Formula, Symmetry, Theory, "Calculated direct gap E_g,dir [eV]"
orthorhombic GeSiO₄, "Cmmm, orthorhombic", HSE06@PBE, 4.630